formula & symmetry & system & theory & remark & result \\
\hline
a-Al₂O₃ with F coverage of 7.2 nm⁻² & - & surface Al atom (bonded to 2 F and O, and to F of the adsorbate; 0.1 Å above the adsorbate-free surface's top heavy atom) beside reacted SiF4 (split into F3Si (on Al, F and O) and F (on Al)), coverage 0.90 × 10¹⁴ cm⁻² & r2SCAN on r2SCAN+rVV10 geometries & one small patch, and a learned potential made the glass; the surface is metastable, as it has a lower form; other products may be lower & Al Bader charge (ground state) 2.51 e; Al Bader charge (core-hole state, incl. hole charge) 3.05 e \\
saddle point for the gas-phase GeH₄ + CH₃OH → GeH₃OCH₃ + H₂ protonolysis reaction & - & singlet PES & ωB97X-D3(BJ) & - & modulus of the imaginary frequency ω‡ 1313 1/cm; Ge–H bond length (additional bond between the reactants) 2.04 Å; Mayer bond index of the additional Ge–H bond joining the two reactants 0.13; Hirshfeld fragment charge (first reactant) -0.04 e \\
an isolated pair of neutral H and Cr atoms & - & lowest electronic state found, head-on collision, by centre-of-mass energy & scalar-relativistic LDA & not checked against measurements & r_min(E = 1 eV) 1.084 Å; r_min(E = 3 eV) 1.000 Å; r_min(E = 10 eV) 0.833 Å; r_min(E = 30 eV) 0.635 Å; r_min(E = 100 eV) 0.4336 Å; r_min(E = 300 eV) 0.2816 Å \\
bare W(110) & - & reaction Hf(NMe2)4 → C8H23HfN4* + H* (by C-H scission; Hf(NMe2)4 = tetrakis(dimethylamido)hafnium) at a full inhibitor layer of pyrrole (bound by pyrrole → C4H4N* + ½ H2; 4.7 per nm²), less one molecule per cell,, 1.48 nm² cell, gas at 10 Pa & transition-state theory on rev-vdW-DF2//r2SCAN+rVV10 & not checked against measurements; with estimated vibrations & log k (base 10, k in s⁻¹) for the surface reaction from the adsorbed state at 250 °C 3.0 \\
NiSi₂ & Fm3̄m, #225 & randomly distributed substitutional B on Si sites, 5.8 defects per 100 lattice sites, i.e. 9% of the Si sublattice, static lattice, directionally averaged & LDA + Kubo-Greenwood on PBEsol geometries & not checked against measurements; over 15% unsure, as the sampled cells differ; the extrapolation to zero broadening is over 20% unsure & residual resistivity ρ0 7.3 μΩ-cm; ratio of residual resistivity ρ0 to defect content 1.3 μΩ cm per % of sites \\
a-SiO₂ slab with 4.1 surface OH per nm² & - & MoO2Cl2 adsorbed on a full inhibitor layer of (dimethylamino)trimethylsilane (bound by SiMe3(NMe2) + H* → SiC3H9* + C2H7N; 2.8 per nm²), less one molecule per cell,, 1.45 nm² surface unit cell & transition-state theory on ωB97M-V//r2SCAN+rVV10 & not checked against measurements; one patch of a glass that a learned potential made; the slab has a lower form; with estimated vibrations & log10 of the rate coefficient for molecular desorption in s⁻¹ at 250 °C 12.4 \\
otherwise clean Si₀.₅Ge₀.₅(001)-(2×1) coherently strained to Si (−2.0% strain) & - & reaction H* + H* → H2(g) (recombinative desorption) at neighbouring atoms of two dimers in one row (Si-H and Si-H), surface cell area 2.36 nm² & r2SCAN+rVV10 & one random arrangement of the alloy & TS distance between the two H atoms that become bonded 0.85 Å; R(Si-H) in the transition-state geometry, shorter of the two bonds broken 2.05 Å; R(Si-H) in the transition-state geometry, longer of the two bonds broken 2.08 Å; lower bound on ν‡ (imaginary mode, absolute value) 607 1/cm \\
gaseous MoO2(OH) & - & name: hydroxodioxomolybdenum & B2GP-PLYP-D3(BJ)//ωB97X-D3(BJ) & not checked against measurements & vertical ionization energy 8.91 eV; adiabatic ionization energy 8.70 eV; E(neutral) − E(anion) with both at the neutral equilibrium geometry 1.54 eV; adiabatic electron affinity Eea 1.80 eV; anion vertical electron detachment energy (VEDE) 1.90 eV \\
ZrSi & Cmcm, #63 & interstitial O atom & RPBE & not checked against measurements & E_f − E_f,min for O sites, Zr-rich limit bounded by zero native defect formation energy 2.05 eV; E_f − E_f,min for O sites, Si-rich limit bounded by zero native defect formation energy 0.00 eV; E_f − E_f,min for O sites at mid-range chemical potentials 0.29 eV \\
GaP & - & native Ga interstitial, ground-state structure at each charge state q & r2SCAN meta-GGA & not checked against measurements & relaxation volume in charge state +2 with the Fermi level at the valence band maximum 22.4 Å3; relaxation volume for q = +2, EF at the CBM 16.3 Å3; linear strain dependence of the formation energy under in-plane biaxial tension on (001), defect charge +2, Fermi level pinned at the valence band edge -141 meV/%; first derivative of the defect formation energy with respect to tensile strain, [110] uniaxial stress, q = +2, Fermi level pinned at the top of the valence band -69 meV/% \\
decomposition of surface-bound Al(C₂H₅)F to surface-bound AlF and C₂H₅ on aluminum-terminated Al₃Ta(110) & - & - & harmonic transition-state theory on RPBE//rev-vdW-DF2 & the saddle has no imaginary mode on a rigid slab; the saddle is mainly another motion than the bond's breaking & log10 k_fwd (s⁻¹) at 200 °C 3.1; log10 k_fwd (s⁻¹) at 300 °C 4.9; log10 k_fwd (s⁻¹) at 400 °C 6.1; log₁₀(k_−1/s⁻¹), reverse step, per site with θ = 1 for each reacting adsorbate, T = 300 °C 8.7 \\
bare Cu(111) surface & - & ordered monolayer of the thiol C10H5F17S (R-SH → RS* + ½ H2, R = 1H,1H,2H,2H-perfluorodecyl), 3.04 molecules per square nanometre, with 1 in the computational cell & BEEF-vdW on rev-vdW-DF2 geometries & this kind of calculation missed its lab check; without the metal adatoms that real thiolates bind; such changes were mostly too negative & change in work function after coating (Δφ) 0.21 eV \\